DFT results

HfF4(100) with an extra HfF4 formula unit, ligand transfer F* + AlCl(CH3)2 → Cl* + AlF(CH3)2, which hands Cl to the added Hf atom (originally bonded to 6 F), 1.52 nm² cell; RPBE//r²SCAN+rVV10 (remark: not checked against measurements); adsorption energy E_ads prior to reaction, with negative values for exothermic adsorption -0.74 eV; ΔE_rxn (separated reactants → separated products) 0.14 eV; ΔE_rxn (separated reactants → adsorbed products, before desorption) -0.74 eV; E_des(product) 0.88 eV
the aqueous equilibrium [Hf(OH)4(H2O)2] + C3H4O4 ⇌ [Hf(C3H2O4)(OH)2(H2O)4], ligand, in any protonation state: malonate; PBE0-D3(BJ)/SMD//B3LYP-D4 with 12 explicit outer waters (remark: not checked against measurements, and ωB97M-V/SMD's mean absolute error on binding constants is 1.8 log units); logarithmic equilibrium constant log K at 25 °C 5.7
interstitial hydrogen in amorphous indium gallium zinc oxide (In:Ga:Zn = 2:1:1), charge -1, with H bonded to Zn at 1.61 Å, In at 2.09 Å, and 2.46 Å from the nearest O; r²SCAN (remark: a learned potential made the glass; this method's wavenumbers just missed their lab check); largest harmonic wavenumber of the hydrogen vibrations 1606 cm-1; Bader atomic charge of H -0.44 e
β-Si3N4(0001) with 6.0 NH2 and 6.0 NH per nm², etch step (*N)2(*NH)SiF + COF2(g) → (*N)2SiF2 + *NH(COF) (COF2 breaking the Si-N back bond (to *NH)), 1.50 nm² cell; HSE06-D3(BJ)//r²SCAN+rVV10 (remark: not checked against measurements); adsorption energy E_ads prior to reaction, with negative values for exothermic adsorption -0.31 eV; energy of the product relative to the separated reactants 1.71 eV
initially clean (100) surface of MgO after 5.7 O per nm² have each been replaced by 2 F, reaction O(surface) + F2(g) → 2 F(surface) + 1/2 O2(g), 1.41 nm² cell; rev-vdW-DF2//r²SCAN+rVV10 (remark: not checked against measurements; a rebuilt layer, which a real surface needn't reach); coverage-averaged reaction energy, 0 → this coverage -5.15 eV
the reaction CH3NH* → CH3* + NH* on Mo/N-terminated β-Mo2N(001); r²SCAN+rVV10//rev-vdW-DF2 (remark: not checked against measurements); ΔE of reaction with adsorbates at infinite separation -0.48 eV
O vacancy capturing one H in amorphous In-Ga-O (In:Ga = 1:1), charge -1, with H bonded to Ga at 1.61 Å, In at 2.14 Å, and 2.39 Å from the nearest O; r²SCAN (remark: a learned potential made the glass; this method's wavenumbers just missed their lab check); largest harmonic wavenumber of the hydrogen vibrations 1693 cm-1; Bader atomic charge of H -0.46 e
cubic BN, Zn replacing B, charge -1, no free-carrier scattering, 1e20 defects/cm³; r²SCAN + T-matrix and Boltzmann transport (remark: this method missed its lab check on dopants that give free carriers; the defect's scattering is probably a little low); kL (T = 200 K) 516 W m-1 K-1; kL (T = 400 K) 305 W m-1 K-1; kL (T = 600 K) 257 W m-1 K-1